Simulation summary

* Gd2AgZn (#123), +1% (001) biaxial strain: DFT (PBEsol) volume 22.9 Å³ per atom
* HgPbSeTe (R3m): DFT-LDA volume 34.5 Å³ per atom
* ordered Hf0.25Zr0.25Ti1.5Ge (#38): r2SCAN meta-GGA volume 17.1 Å³ per atom
* Ag2SiS3 (#14): CHGNet 0.3.0 (machine-learned potential) volume 22.4 Å³ per atom
* CaP4 (#14): DFT (PBEsol) volume 22.6 Å³ per atom
* Sr3RuFe2O9 (#164), -1% (11-20) biaxial strain: DFT (PBEsol) volume 11.2 Å³ per atom
* Na3GaI4 (#139), -3% axial strain in the [110] direction: AM05 volume 34.3 Å³ per atom
* SrPtSi3 (#107): r2SCAN meta-GGA volume 18.5 Å³ per atom
* HfMnCoSn (#216): HISS volume 14.7 Å³ per atom
* Co4Ni3Pd (#187): EAM (force field) volume 11.6 Å³ per atom
* MnGa2SbO8 (#65), 5 GPa: r2SCAN meta-GGA volume 10.0 Å³ per atom
* C10H10F6ClN2P (C2/m): r2SCAN+D3(BJ) volume 11.3 Å³ per atom